Q: What does DFT (LDA) give for β-As2Te3 (R-3m)?
A: The calculated energy gap between occupied and unoccupied states is 0.186 eV.

Q: What does r²SCAN+rVV10 give for an isolated sheet of InSbGeTe₄ (R3m) (2-layer stack)?
A: The avg. NN distance rNN is 2.947 Å, the thickness excluding van der Waals radii is 24.19 Å and the average interlayer spacing is 13.64 Å.

Q: What does DFT (r2SCAN) give for Ni5SiAs (P4/mmm)?
A: The electronic density of states near the Fermi level (within about 0.4 eV) is 0.514 states/eV per atom.

Q: What does optB88-vdW give for a (001)-oriented surface of Sr₃SeTe₂ (Immm) (film 20.6 angstroms in thickness)?
A: The calculated band-gap energy is 1.66 eV.

Q: What does SevenNet-0 (machine-learned potential) give for HfZrTiNi₄As₂P₂ (Pm)?
A: The shear modulus (VRH average) is 49.55 GPa, the Young's modulus (Voigt–Reuss–Hill average) is 133.1 GPa, the largest normal-mode wavenumber at the simulation cell's Brillouin-zone center is 362.9 cm^-1, the energy of mixing ΔE_mix (reference states: HfZrTiNi₄As₄ and HfZrTiNi₄P₄, both in space group Pm) is -12.20 meV/atom, the ν (Hill average) is 0.343 and the speed of sound (longitudinal, polycrystalline) is 5.203 km/s.

Task: estimate the hybrid DFT (HSE06) result for a tantalum-on-niobium substitution in Ti₂NbB₄ (Immm) (1/5 substitution).
Answer: electronic density of states near the Fermi level (within about 0.4 eV) 0.211 states/eV per atom

Task: estimate the mBEEF result for a (100)-oriented surface of NaBaAgSnSe₄ (I4̄) (film 14.8 angstroms in thickness).
Answer: EA 4.21 eV

Q: What does HSEsol give for a (110)-oriented surface of CaSbO₄ (P1̄) (film 11.4 angstroms in thickness)?
A: The calculated minimum direct band gap is 4.215 eV.

Task: estimate the DFT (PBEsol) result for a neutral missing nickel atom (next to 8 Al, 5 Ni and 1 Pt) in PtNi₃Al₄ (I4/mmm) (calculated in a cell of 32 atoms).
Answer: electronic density of states near the Fermi level (within about 0.4 eV) 0.426 states/eV per atom

Task: estimate the SevenNet-l3i5 (machine-learned potential) result for an antimony-on-iridium substitution in IrN₂ (P2₁/c) (1/16 substitution).
Answer: substitution energy 0.25 eV

Q: What does SCAN+rVV10 give for LaNb₂Al₄ (I4/mmm)?
A: The electronic density of states near the Fermi level (within about 0.4 eV) is 0.688 states/eV per atom.

Q: What does DFT (r2SCAN) give for a (110)-oriented surface of Y₅RuCu₄ (P4/mmm) (film 9.6 angstroms in thickness)?
A: The electron work function is 3.38 eV.